Task: estimate the transition-state theory on rev-vdW-DF2//r2SCAN+rVV10 result for the reaction [C8H17O3P]H* + HfCp(NMe2)3 → [C8H17O3P]Hf(C5H5)(NMe2)2* + HNMe2 (HfCp(NMe2)3 = (cyclopentadienyl)tris(dimethylamido)hafnium) at a full inhibitor layer of octylphosphonic acid (bound by OctPO3H2 → PC8H18O3* + ½ H2; 5.4 per nm²), less one molecule per cell, on bare Cu(111) (1.48 nm² cell, gas at 10 Pa) (remark: not checked against measurements; a structure isn't fully relaxed; from a constrained structure, not a true saddle; the final products' energy is unknown; the reference layer relaxed to a lower form; the top may be a constrained point on the way into the layer; with estimated vibrations).
Answer: log10 of the net rate per site in s⁻¹ at 150 °C, ignoring competing reactions -47.9, log10 of the net rate per site in s⁻¹ at 250 °C, ignoring competing reactions -39.3 and log10 of the net rate per site in s⁻¹ at 350 °C, ignoring competing reactions -33.4

Task: estimate the transition-state theory on rev-vdW-DF2//r2SCAN+rVV10 result for the reaction MoCl5 → MoCl4* + Cl* at a full inhibitor layer of pinacolborane (bound by HBpin → BC6H12O2* + ½ H2; 2.7 per nm²), less one molecule per cell, on bare W(110) slab (cell footprint 1.48 nm², gas pressure set to 10 Pa) (remark: not checked against measurements; from a constrained structure, not a true saddle; other bonds change too; with estimated vibrations).
Answer: log10 of the net rate per site in s⁻¹ at 250 °C, ignoring competing reactions 4.1, log10 of the net rate per site in s⁻¹ at 400 °C, ignoring competing reactions 4.1 and log10 of the net rate per site in s⁻¹ at 550 °C, ignoring competing reactions 4.0

Task: estimate the transition-state theory on optB88-vdW//r2SCAN+rVV10 result for the reaction Ru(EtCp)2 → C14H17Ru* + H* (by C-H scission; Ru(EtCp)2 = bis(ethylcyclopentadienyl)ruthenium) at a full inhibitor layer of (diethylamino)trimethylsilane (bound by SiMe3(NEt2) → SiC7H18N* + ½ H2; 1.9 per nm²), less one molecule per cell, on bare Ru(0001) slab (cell footprint 1.57 nm², gas pressure set to 10 Pa) (remark: not checked against measurements; an unconfirmed saddle; assumes that the H is carried off; the inhibitors move aside, over an unknown barrier; with estimated vibrations).
Answer: log10 of the net rate per site in s⁻¹ at 150 °C, ignoring competing reactions 1.5, log10 of the net rate per site in s⁻¹ at 250 °C, ignoring competing reactions 3.6 and log10 of the net rate per site in s⁻¹ at 350 °C, ignoring competing reactions 4.1

Q: What does transition-state theory on optB88-vdW//r2SCAN+rVV10 give for the reaction O-H* + Ru(EtCp)2 → O-Ru(EtCp)* + EtCpH (Ru(EtCp)2 = bis(ethylcyclopentadienyl)ruthenium) on surface-hydroxylated (-111)-oriented monoclinic HfO2 carrying 2.3 terminally bound and 2.3 bridged OH per nm² (cell footprint 1.31 nm², gas pressure set to 10 Pa) (remark: r2SCAN+rVV10 missed its lab check on sticking probabilities; an upper limit)?
A: The log10 of the net rate per site in s⁻¹ at 150 °C, ignoring competing reactions is -12.2, the log10 of the net rate per site in s⁻¹ at 250 °C, ignoring competing reactions is -8.9, the log10 of the net rate per site in s⁻¹ at 350 °C, ignoring competing reactions is -7.0 and the log10 of the net rate per site in s⁻¹ at 450 °C, ignoring competing reactions is -5.9.

Task: estimate the transition-state theory on r2SCAN+rVV10 result for the reaction O-H* + HfCl4 → O-HfCl3* + HCl at a full inhibitor layer of phenylphosphonic acid (bound by PhPO3H2 + OH* → PC6H6O3* + H2O; 3.4 per nm²), less one molecule per cell, on amorphous SiO2 surface bearing 4.1 OH groups per nm² (cell footprint 1.45 nm², gas pressure set to 10 Pa) (remark: not checked against measurements; one patch of a glass that a learned potential made; the slab has a lower form; with estimated vibrations).
Answer: log10 of the net rate per site in s⁻¹ at 150 °C, ignoring competing reactions -4.7, log10 of the net rate per site in s⁻¹ at 250 °C, ignoring competing reactions -1.3 and log10 of the net rate per site in s⁻¹ at 350 °C, ignoring competing reactions 1.0

Task: estimate the transition-state theory on r2SCAN+rVV10 result for the reaction Si-H* + MoOCl4 → Si-MoOCl3* + HCl on Si(100)-2×1 fully covered by H–Si–Si–NH2 dimers with the same orientation along the row (cell footprint 1.18 nm², gas pressure set to 10 Pa) (remark: this method missed its lab check on sticking probabilities; an electron probably moves on adsorption; with estimated vibrations).
Answer: log10 of the net rate per site in s⁻¹ at 150 °C, ignoring competing reactions 0.1, log10 of the net rate per site in s⁻¹ at 250 °C, ignoring competing reactions 2.2, log10 of the net rate per site in s⁻¹ at 350 °C, ignoring competing reactions 2.1 and log10 of the net rate per site in s⁻¹ at 450 °C, ignoring competing reactions 1.6

Task: estimate the transition-state theory on optB88-vdW//r2SCAN+rVV10 result for the reaction [C6H5O]* + Hf(NMe2)4 → NMe2* + [C6H5O]Hf(NMe2)3 (Hf(NMe2)4 = tetrakis(dimethylamido)hafnium) at a full inhibitor layer of phenol (bound by phenol → C6H5O* + H*; 1.7 per nm²) on a-Si3N4 with an areal density of 4.3 per nm² for NH2 and 4.3 per nm² for NH (cell footprint 1.16 nm², gas pressure set to 10 Pa) (remark: not checked against measurements; from a constrained structure, not a true saddle; its edge-sharing tetrahedra may be unusually reactive; one patch of a glass that a learned potential made; the slab has a lower form; with estimated vibrations).
Answer: log10 of the net rate per site in s⁻¹ at 150 °C, ignoring competing reactions -13.5, log10 of the net rate per site in s⁻¹ at 250 °C, ignoring competing reactions -11.3 and log10 of the net rate per site in s⁻¹ at 350 °C, ignoring competing reactions -10.3

Q: What does transition-state theory on optB88-vdW//r2SCAN+rVV10 give for the reaction [I]* + Ru(EtCp)2 → EtCp* + [I]Ru(EtCp)* (Ru(EtCp)2 = bis(ethylcyclopentadienyl)ruthenium) at a full inhibitor layer of iodoethane (bound by EtI → C2H5* + I*; 1.7 per nm²), less one molecule per cell, on clean TiN(100) (cell footprint 1.78 nm², gas pressure set to 10 Pa) (remark: not checked against measurements; the product can fall back, so it assumes a further step that takes 1 s; with estimated vibrations)?
A: The log10 of the net rate per site in s⁻¹ at 150 °C, ignoring competing reactions is -12.2, the log10 of the net rate per site in s⁻¹ at 250 °C, ignoring competing reactions is -9.9 and the log10 of the net rate per site in s⁻¹ at 350 °C, ignoring competing reactions is -10.1.